Computed values

Within DFT-r2SCAN, V$_{2}$NiB$_{6}$ (No. 191) is found to have a ρ$_{calc}$ of 5.34 g cm⁻³, a decomposition energy ΔE$_{d}$ (compound minus competing phases) of 153 meV atom⁻¹, an energy of cohesion of 6.10 eV/atom and a N(E$_{F}$) of 0.47 per eV per atom.

Within DFT-r2SCAN, CoBe$_{3}$ (No. 59) is found to have a ρ$_{calc}$ of 4.35 g cm⁻³, a decomposition energy ΔE$_{d}$ (compound minus competing phases) of 15 meV atom⁻¹, an energy of cohesion of 4.24 eV/atom and a N(E$_{F}$) of 0.27 per eV per atom.

(H$_{2}$POF)(PF$_{3}$) (No. 2) was studied in r2SCAN+rVV10, where its ρ$_{calc}$ equals 2.18 g cm⁻³, its decomposition energy ΔE$_{d}$ (compound minus competing phases) equals 89 meV atom⁻¹ and its energy of cohesion equals 3.84 eV/atom.

Within DFT-r2SCAN, Na$_{2}$Pb$_{2}$O$_{3}$ (No. 199) is found to have a ρ$_{calc}$ of 6.97 g cm⁻³ and an energy of cohesion of 3.69 eV/atom.

KVMoF$_{6}$ (No. 47) was studied in r2SCAN+U, where its ρ$_{calc}$ equals 3.53 g cm⁻³ and its decomposition energy ΔE$_{d}$ (compound minus competing phases) equals 42 meV atom⁻¹.

TiSnF$_{8}$ (No. 3) was studied in r2SCAN+rVV10, where its ρ$_{calc}$ equals 4.02 g cm⁻³, its decomposition energy ΔE$_{d}$ (compound minus competing phases) equals 59 meV atom⁻¹ and its energy of cohesion equals 4.65 eV/atom.

Within DFT-r2SCAN, MgNi$_{4}$Si (No. 65) is found to have a ρ$_{calc}$ of 6.43 g cm⁻³, an energy of cohesion of 4.49 eV/atom and a N(E$_{F}$) of 0.52 per eV per atom.

Within r2SCAN+rVV10, Ta$_{3}$WSe$_{4}$S$_{4}$ (No. 160) is found to have a ρ$_{calc}$ of 7.87 g cm⁻³, a decomposition energy ΔE$_{d}$ (compound minus competing phases) of 17 meV atom⁻¹, an energy of cohesion of 5.69 eV/atom and a N(E$_{F}$) of 0.52 per eV per atom.